Computed values

[HSE] AgAu3Cd2O8 in P-1: enthalpy of mixing ΔH_mix from the I41/a end members Ag2CdO4 and Au2CdO4 = -2.769 meV atom⁻¹
[HSE] AgAuCdO4 in P-1: enthalpy of mixing ΔH_mix from the I41/a end members Ag2CdO4 and Au2CdO4 = -3.698 meV atom⁻¹